Al1 O2 Rb1 in I-42d by MACE-MPA-0 (machine-learned potential) -> lowest q = 0 optical phonon frequency ν_opt (minus sign if imaginary) 62.02 cm^-1